zirconium iron nickel silicide (ZrFeNiSi₂) in I-4m2, (100) surface plane, 5.6 Å film by r2SCAN meta-GGA -> density of states within about 0.2 eV of the Fermi level 0.670 states/eV per atom, spin polarisation near the Fermi level 9.32 %, largest spin moment on one atom 2.683 μB